At the ωB97M-V/SMD//B3LYP-D4 level, the aqueous cleavage of the Si-O bond of Si(OPO(OH)2)(OSiH3)2-OSiH3 (a cluster model of SiO2) by F⁻ (3 further explicit waters, etchant at 1 mol/L, associative path) (remark: this method missed its lab check) shows a gas-phase electronic term ΔE‡_gas of the Gibbs energy of activation at 25 °C of -28.0 kJ mol⁻¹, a ΔΔG‡_solv (continuum model, 25 °C) of 60.8 kJ mol⁻¹, a ΔZPE term of the free-energy barrier ΔG‡ at 25 °C of -9.5 kJ mol⁻¹, a thermal enthalpy part of the Gibbs energy barrier at 25 °C of -1.3 kJ mol⁻¹ and a ΔG‡ − ΔH‡ at 25 °C (entropic term, −TΔS‡) of 2.1 kJ mol⁻¹.

At the r²SCAN with semicore states level, an In atom (bonded to 6 O at 2.06 to 2.60 Å) in amorphous In-Ga oxide (In:Ga = 3:1) (defect-free, quenched sample 4) (remark: such values missed their lab check, which had only other elements; a learned potential made the glass) shows a C_Q (e²qQ/h) of ¹¹⁵In of 253 MHz.

According to r2SCAN, an O atom (of a hydroxyl; neighbours Zn at 1.97 Å (which has 4 O), In at 2.11 Å (5 O); H at 0.967 Å; 0.97 Å from the defect) at interstitial H (charge +1; as a hydroxyl; nearest metals Zn at 2.5 Å, In at 2.6 Å, Ga at 2.6 Å, In at 3.3 Å and Ga at 3.4 Å) in amorphous 4:2:3 indium-gallium-zinc oxide (remark: not checked against measurements; a learned potential made the glass; includes a lasting rearrangement of the glass; without the cell's charged background, about 0.2 eV higher per unit of positive charge; with the core hole its sign may differ) has an initial-state O 1s binding energy relative to the average for oxygen in the defect-free film of 0.57 eV and a ΔE_B(O 1s, initial state) with respect to the same site in the defect-free cell of 0.44 eV.

At the PBEsol on rescaled r²SCAN geometries level, a suspended 1.15 nm diameter [110]-oriented nanowire of Cu [No. 225] (23-atom repeat unit) (remark: not checked against measurements) shows an energy per atom relative to the bulk crystal at 0 K of 0.451 eV per atom and an excess energy per unit nominal surface area at 0 K of 1.83 J m-2.

At the rev-vdW-DF2 level, CH3CNHCH3 adsorbed on the Ru(0001) surface shows a nearest-neighbour C_ads–Ru_surf distance of 2.10 Å, a nearest-neighbour N_ads–Ru_surf distance of 2.15 Å, a C-C bond length of the adsorbed species of 1.52 Å and a maximum C-N bond length within the adsorbate of 1.49 Å.

At the r²SCAN+rVV10 level, the reaction B-O + HF → B-F + H-O of one molecule with one B-O bond in BPSG (Si28B6P4O75 model, Si:B:P = 14:3:2) (at one 1.37 Å bond picked for a low transition state, with the attacked B bonded to 3 O, and the leaving O to 1 B and 1 Si at an angle of 127° to the bond, in the product) (remark: the glass is a bond-switching model) shows a QTAIM charge of the attacked B center of 2.45 e, a Bader charge on the leaving O atom of -1.47 e, a net Bader charge on the reacting molecule's F of -0.85 e and a net atomic charge of the transferred H from Bader analysis of 0.67 e.

According to r²SCAN+rVV10, the reaction N2(g) → N2* (addition to dangling bonds; one N atom bonds to each site) at two top atoms that surface each other across a trough (bare Si and bare C) on otherwise H-terminated 4H-SiC(11-20) (in-plane supercell area 1.07 nm²) (remark: not checked against measurements) has a ΔE_rxn from the separated reactants to the product of -0.58 eV.

At the scalar-relativistic r²SCAN level, an isolated neutral Mg–Pd atom pair (lowest-lying state found, unrestricted orbitals) shows a number of excess majority-spin electrons at a distance of 0.2 Å of 2, a number of excess majority-spin electrons at a distance of 0.25 Å of 2, a number of excess majority-spin electrons at a distance of 0.3 Å of 2, a number of excess majority-spin electrons at a distance of 0.35 Å of 2, a number of excess majority-spin electrons at a distance of 0.4 Å of 2 and a number of excess majority-spin electrons at a distance of 0.45 Å of 2.

According to r2SCAN, the Σ5 (430)/(100)[001] asymmetric tilt grain boundary in bcc W has a minimum W-W distance of 2.50 Å.

According to scalar-relativistic PBE0, an isolated neutral S–Lu atom pair (energy: CM frame, scattering: classical, potential: repulsive part, state: lowest found) (remark: not checked against measurements) has a momentum-transfer cross section at 100 eV of 4.00 Å², a momentum-transfer cross section at 300 eV of 2.47 Å², a momentum-transfer cross section at 1000 eV of 1.29 Å² and a momentum-transfer cross section at 3000 eV of 0.667 Å².

At the PBEsol level, polar orthorhombic (Pca21) Hf0.5Zr0.5O2 with Ba on 6.25% of the cation sites and compensating vacancies on 3.12% of the O sites ((001) film at -2% biaxial strain, one quasi-random Hf15Zr15Ba2O62 cell) (remark: not checked against measurements) shows a calculated energy gap (counting any defect levels) of 3.8 eV.

According to r²SCAN+rVV10 on rescaled rev-vdW-DF2 geometries, Mg in place of one Cu atom 1.0 Å below the Al-terminated θ-CuAl2(001) surface (remark: the same calculation in rev-vdW-DF2 missed its lab check on pure metals) has a formation energy of substitutional Mg on the Cu site (referenced to the elemental solids) of 1.27 eV and a segregation energy ΔE_seg referenced to a like site 3.5 Å beneath the surface (negative values favour this site) of -0.65 eV.